Within PET-OMat-S (machine-learned potential), the IrNi (100) surface (No. 141) (thickness t = 5.4 Å) is found to have a surface energy of 2.64 J/m2.

the InAlSe2 (001) surface (No. 15) (thickness t = 9.8 Å) was studied in PBEsol, where its electron affinity equals 3.74 eV.

MgAlGaGeN4 (No. 46) was studied in LDA, where its energy of mixing from MgGa2GeN4 and MgAl2GeN4 in the Amm2 structure equals 0.438 meV/atom.

Within r2SCAN+rVV10, NbPd6Zn (P4/mmm) is found to have a density of states within about 0.4 eV of the Fermi level of 0.466 states/eV per atom.